Computed values

Ge2Ir2Sr in No. 139
functional: DFT (r2SCAN)
temperature coefficient of resistance (TCR) at 300 K: 0.35 % per K
resistivity ρ at T = 77 K: 3.2 μΩ cm
ρ_wire (8 nm, 300 K, best of three axes): 25 μΩ cm
300 K current-weighted mean free path of conduction electrons: 13 nm
Drude relaxation time at 300 K: 17 fs
κel at 300 K from the Wiedemann–Franz relation: 41 W/m-K

IrSn2 in No. 225
functional: DFT (r2SCAN)
temperature coefficient of resistance (TCR) at 300 K: 0.35 % per K
resistivity ρ at T = 77 K: 2.9 μΩ cm
ρ_wire (8 nm, 300 K, best of three axes): 30 μΩ cm
300 K current-weighted mean free path of conduction electrons: 8.5 nm
Drude relaxation time at 300 K: 9.0 fs
κel at 300 K from the Wiedemann–Franz relation: 49 W/m-K